Formula, Symmetry, Case, Method, Remark, Result, measured
Ag2LaGeSi, I4mm, +2.4% biaxial strain in the (001) plane, DFT-PBEsol, without LO-TO splitting, top optical phonon 354 cm-1, -
tetragonal Fe2B, I4/mcm, -, DFT-PBEsol, -, energy of formation -0.4 eV/atom, "formation enthalpy -71.2 kJ/mol, or -0.246 eV/atom (tetragonal)"
TaCo2Si2, I4/mmm, -, HISS+SOC, -, calculated band gap 0.0 eV, -
Al4Cu2PtIr, Cmm2, -, DFT (r2SCAN), -, volume 14 Å³/atom, -
ordered Cd0.5Hg0.5Se0.25Te0.75, R3m, -, DFT-PBEsol, -, volume 33 Å³/atom, -
ordered Rb3Au2Br0.5Cl0.5, I4/mmm, on the lattice of Cs6Au4BrCl, BEEF-vdW, -, calculated smallest direct gap 1.444 eV, -
FePtF6, R-3, -, DFT (r2SCAN), -, volume 13 Å³/atom, -
ordered BeSiP1.5Sb0.5, C2, -, MACE-MPA-0 (machine-learned potential), -, elastic Debye temperature 472.3 K, -
omeiite (OsAs2), -, -, DFT-PBEsol, -, calculated smallest direct gap 0.934 eV, -
ZrSiC2, P6_3mc, -, PET-OMAD-S (machine-learned potential), -, elastic constant C44 27.91 GPa; Poisson's ratio (Hill average) 0.348; longitudinal speed of sound in a polycrystal 7.138 km/s; transverse speed of sound in a polycrystal 3.450 km/s; elastic Debye temperature 487.9 K, -
MgCN2, Pnma, at 3 GPa, HSE06+BSE, -, binding energy of the lowest direct exciton 1.233 eV; energy of the lowest bright exciton 5.011 eV; refractive index at 589 nm with excitons 1.913, -
TiGeS2Se2, C2/m, on the lattice of SiGeS2Se2, r2SCAN+rVV10, -, lowest optical phonon at the zone centre (negative if imaginary) 35.82 cm⁻¹, -
hexagonal WC, P-6m2, +0.8% uniaxial strain along [0001], SevenNet-0 (machine-learned potential), -, lowest optical phonon at the zone centre (negative if imaginary) 393.4 cm⁻¹, -
B4N2PAs, P3m1, -, DFT (r2SCAN), -, energy of formation -0.1 eV/atom, -
tetradymite Bi2Te2S, -, -, r2SCAN+D3(BJ), -, lowest optical phonon at the zone centre (negative if imaginary) 36.01 cm⁻¹, -
W2VN3, R32, -, DFT (LDA), -, energy of formation -1.2 eV/atom, -